- Fe3Ni [Fm-3m]: r2SCAN magnetic moment 2.35 μB/atom